amorphous InGaZnO4 of low density (5.53 g/cm³), O atom (bonded to 2 In, 1 Ga and 1 Zn; 3.91 Å from the defect) at an O vacancy (charge 0; the missing O was bonded to 1 In, 1 Ga and 2 Zn; nearest metals In at 1.9 Å, Zn at 2.0 Å, Zn at 2.2 Å, Ga at 2.3 Å and Zn at 3.6 Å) by r2SCAN meta-GGA (remark: such values missed their lab check; a learned potential made the glass) => C_Q (e²qQ/h) of ¹⁷O -3.63 MHz, EFG tensor asymmetry 0.63